{"formula": "diamond cubic silicon", "case": "Pd(Si)–H(i), charge 0, spin 1/2, about C1 symmetry, nucleus: Si with 4 Si at 2.35 to 2.36 Å, 3.83 Å from the atom with the most spin", "xc": "DD-PBE0 on HSE06 geometries", "∫(ρ↑ − ρ↓) dV over the atom's Voronoi cell [electrons]": 0.028}